Simulation summary

Q: What does r2SCAN give for rhombohedral Sc$_4$NiIrCu$_2$ [R$\bar{3}$m]?
A: The imaginary dielectric function ε$_2$ (interband only) at 3 eV is 7.6 and the imaginary dielectric function ε$_2$ (interband only) at 5 eV is 9.9.

Q: What does r2SCAN give for tetragonal Hf$_3$Tc$_2$In [P4/mmm]?
A: The abs. cross section per particle volume (small sphere in water, 400–700 nm) is 7.7 μm²/μm³ and the abs. cross section per particle volume (small sphere in water, 700–1350 nm) is 3.9 μm²/μm³.

Task: estimate the r²SCAN+rVV10 result for the 193Ir nuclear gamma resonance (NGR) spectrum of monoclinic La$_6$IrTe$_5$ [C2/m].
Answer: Ir Mössbauer isomer shift with respect to iridium metal 3.36 mm/s

Task: estimate the r²SCAN+rVV10 result for tetragonal Cs$_2$RbPb$_2$I$_7$ [I4/mmm].
Answer: computed bandgap energy 2.02 eV

Task: estimate the r2SCAN result for ScCu6In6 [Immm].
Answer: volume per atom 17.0 Å³/atom

Task: estimate the r2SCAN result for TiVMoPt [F-43m].
Answer: V local moment 1.14 Bohr magnetons, Mo local moment -0.31 Bohr magnetons and Pt local moment 0.15 Bohr magnetons

Task: estimate the r2SCAN result for melilite-type Pr$_2$Be$_2$SiO$_7$.
Answer: VB1–VB2 splitting 0.00 eV

Q: What does r2SCAN give for monoclinic BiSnF$_5$ [Cm]?
A: The m* of holes at 2° from the a-axis is 1.2 m_0, the hole effective mass along [010] is 4.5 m_0 and the m* of holes at 2° from the normal to (001) is 14 m_0.

Q: What does r2SCAN give for Cr3Mn [P4/mmm]?
A: The Mn local moment is 3.55 Bohr magnetons.

Q: What does r2SCAN give for ZrTiW4 [F-43m]?
A: The imaginary dielectric function ε$_2$ (interband only) at 0.5 eV is 15, the imaginary dielectric function ε$_2$ (interband only) at 0.75 eV is 23, the imaginary dielectric function ε$_2$ (interband only) at 1 eV is 32, the imaginary dielectric function ε$_2$ (interband only) at 1.25 eV is 38, the imaginary dielectric function ε$_2$ (interband only) at 1.5 eV is 35 and the imaginary dielectric function ε$_2$ (interband only) at 2 eV is 35.

Task: estimate the r2SCAN result for tetragonal Y$_2$ZrPt$_9$ [P4/mmm].
Answer: orbital-resolved DOS at E$_F$ for Y 4d (eV⁻¹ per Y atom) 0.15, orbital-resolved DOS at E$_F$ for Zr 4d (eV⁻¹ per Zr atom) 0.20 and orbital-resolved DOS at E$_F$ for Pt 5d (eV⁻¹ per Pt atom) 0.55

Task: estimate the r2SCAN result for Co2ZrGa [P63/mmc].
Answer: ΔE$_f$ -0.33 eV atom⁻¹

Task: estimate the r²SCAN+rVV10 shifted to the HSE06 gap result for monoclinic C$_8$H$_{12}$Cl$_2$CuN$_6$ [P2$_1$/c].
Answer: direct absorption onset at α = 1 μm⁻¹ 4.08 eV, computed onset energy in excess of the band gap E$_g$ 0.50 eV, direct absorption onset at α = 10 μm⁻¹ 5.32 eV, α at 589 nm (direct transitions only) 0.00 per μm and ideal PCE at 0.5 μm absorber thickness (direct transitions only) 0.0 %

Q: What does r²SCAN+rVV10 shifted to the HSE06 gap give for monoclinic AuAlTe$_2$ [Cc]?
A: The RI at 589 nm (28° from the c axis) is 3.18, the n$_b$(589 nm) is 3.19 and the refractive index for 589 nm light polarised at an angle of 11° to the a-axis is 3.63.

Task: estimate the r2SCAN result for tetragonal Ag$_6$InSb [P4/mmm].
Answer: abs. cross section per particle volume (small sphere in water, 400–700 nm) 17 μm²/μm³ and abs. cross section per particle volume (small sphere in water, 700–1350 nm) 3.3 μm²/μm³

Task: estimate the r²SCAN+rVV10 result for orthorhombic CsBa$_2$At$_5$ [Immm].
Answer: Ba quadrupolar coupling constant C$_Q$ (absolute value) 23.7 MHz and Ba NQR frequency ν$_{NQR}$ (highest line) 13.2 MHz